Q: What does a mean-field microkinetic model on rev-vdW-DF2 (worse than guessing on published processes) give for thermal ALD of Rh on Rh(211) from Rh(CH2CHCH2)3, then O2, then H2 (doses: 10 Pa for 2 s then 100 Pa for 10 s then 100 Pa for 10 s, with 5 s purges) (remark: this model missed its lab check; every site acts as a step edge in the model; the precursor already loosens a ligand as it lands; the model has no sink for the precursor's carbon, so any that stays limits growth; saturation is unsure, as dense layers rebuild the surface; self-limited growth)?
A: The net number of Rh atoms deposited per unit area per cycle at 100 °C is 0.74 atoms/nm², the net number of Rh atoms deposited per unit area per cycle at 300 °C is 1.7 atoms/nm² and the net number of Rh atoms deposited per unit area per cycle at 400 °C is 1.7 atoms/nm².

Q: What does a mean-field microkinetic model on RPBE//rev-vdW-DF2 (worse than guessing on published processes) give for thermal ALD of RhSi on Si-terminated MnP-type RhSi(011) (axes b < a < c) from Rh(acac)(CO)2, then SiH2I2 (doses: 10 Pa for 2 s then 100 Pa for 10 s, with 5 s purges, acac: acetylacetonate) (remark: this model missed its lab check; growth from the precursor alone may be false; the precursor already loosens a ligand as it lands; the model has no sink for the precursor's carbon, so any that stays limits growth; some by-products' volatility is assumed; no growth of RhSi, with solid C favoured; that may be false, as this functional puts deposition too far uphill; not yet steady)?
A: The net number of Rh atoms deposited per unit area per cycle at 100 °C is 0.016 atoms/nm² and the net number of Si atoms deposited per unit area per cycle at 100 °C is 0.0073 atoms/nm².